r2SCAN-D4//ωB97X-D3(BJ) gives the gas-phase dissociative electron attachment e⁻ + Se(SiH3)Cl → SeCl⁻ + SiH3 (remark: not checked against measurements) a 0 K thermochemical limit for the reaction of 0.51 eV.
r2SCAN+rVV10 gives a surface Si atom (bonded to 3 N, and to Cl of the adsorbate; 0.3 Å below the adsorbate-free surface's top heavy atom) beside reacted SiH2Cl2 (split into ClH2Si (on N and Si) and Cl (on Si)) on clean β-Si₃N₄(0001) surface (surface concentration Γ = 0.67 nm⁻²) (remark: the surface is metastable, as it has a lower form; other products may be lower) a shortest Si-N bond distance of 1.61 angstrom, a maximum bond distance r_max(Si–N) of 1.77 angstrom and a Si(surface)-Cl(adsorbate) bond distance of 2.30 angstrom.
r2SCAN predicts that an O atom (bonded to 3 In and 1 Ga at 1.81 to 2.29 Å) in amorphous multicomponent oxide with In, Ga and Zn cations in a mole ratio of 3:1:1 (no defects, quench #2) (remark: such values missed their lab check; a learned potential made the glass) has a ¹⁷O quadrupole coupling constant (C_Q) of -3.19 MHz and a quadrupolar asymmetry parameter ηQ of 0.24.
r2SCAN predicts that wurtzite AlN with Y on 8.33% of the cation sites, with the dopants filling whole columns along c (stress-free, Al44Y4N48 cell, uniform polarization reversal through the layered hexagonal structure) has a switched charge density along c divided by two (Ps) of 127.5 μC/cm2.
rev-vdW-DF2 predicts that the surface reaction CH₃NH₂(a) → CH₂NH₂(a) + H(a) on the Si termination of hexagonal MoSi₂(101̄1) has a stretched C-H bond length in the TS geometry (bond breaking) of 1.43 angstrom, an imaginary frequency of the transition state (magnitude, rigid slab) of 955 cm^-1, a net QTAIM charge on the adsorbate in the transition state of -0.38 e and a ZPE correction to the forward barrier of -0.17 eV.
LDA gives antipolar orthorhombic Pbca HfO₂ with a cerium cation fraction of 6.25% (coherent with the (111) plane of the polar phase at -2% biaxial strain, in its own most stable orientation, one SQS supercell (Hf₃₀Ce₂O₆₄)) (remark: not checked against measurements) a relative energy with respect to the ferroelectric Pca2_1 film of -14.5 meV per formula unit.
DD-PBE0 + transition-state theory with r2SCAN prefactors predicts that H at an interstitial site in amorphous In-Ga oxide (In:Ga = 1:2 at. ratio) (number of atoms: 180, sample index: 1) (remark: a learned potential made the glass; the activation energy is too high, to judge by measurements; the highest saddle's energy is only estimated) has a log10 diffusion coefficient (cm²/s) of the defect with charge +1 at T = 100 °C of -20.8, a log10 diffusion coefficient (cm²/s) of the defect with charge +1 at T = 200 °C of -16.6, a log10 diffusion coefficient (cm²/s) of the defect with charge +1 at T = 300 °C of -13.9 and a log10 diffusion coefficient (cm²/s) of the defect with charge +1 at T = 400 °C of -12.0.
r2SCAN predicts that an O atom (bonded to 2 In and 2 Zn; 3.62 Å from the defect) at an O vacancy holding one H (charge -1; as H on metal; the missing O was bonded to 2 In and 2 Zn; nearest metals Zn at 1.5 Å, In at 2.1 Å, In at 2.2 Å, Zn at 2.4 Å and In at 3.4 Å) in amorphous In-Ga-Zn oxide (In:Ga:Zn = 2:1:1) (remark: not checked against measurements; a learned potential made the glass; it may ionize in a larger cell; metals trap two of the electrons, and in HSE06 such forms are almost never as stable as charge +1; without the cell's charged background, about 0.2 eV higher per unit of positive charge; with the core hole its sign may differ) has an O 1s binding energy shift without final-state effects, relative to the O average in the defect-free film of -0.22 eV and an initial-state O 1s core-level shift (CLS) from the same atom's binding energy in the pristine structure of -0.31 eV.